Simulation summary

low-density non-crystalline InGaZnO4 (mass density 5.24 g/cm³), O atom (bonded to 3 In; 3.18 Å from the defect) at interstitial H (charge -1; as a hydroxyl; nearest metals In at 2.6 Å, In at 2.6 Å, Ga at 2.7 Å, Ga at 2.8 Å and In at 2.8 Å) | DFT (r2SCAN) (remark: such values missed their lab check; a learned potential made the glass; metals trap two of the electrons, and in HSE06 such forms are almost never as stable as charge +1) | nuclear quadrupole coupling constant C_Q of ¹⁷O 5.20 MHz | EFG asymmetry parameter η 0.44
In2O3 (amorphous), O atom (neighbours In at 2.15 Å (which has 5 O), In at 2.16 Å (6 O), In at 2.31 Å (6 O), In at 2.37 Å (5 O); 2.53 Å from the defect) at interstitial H (charge -1; as H on metal; nearest metals In at 1.9 Å, In at 2.0 Å, In at 2.9 Å, In at 3.0 Å and In at 3.2 Å) | LAK on r²SCAN geometries (remark: such values missed their lab check; a learned potential made the glass; usually not the lowest form at this charge) | nuclear quadrupole coupling constant C_Q of ¹⁷O 2.89 MHz | EFG asymmetry parameter η 0.26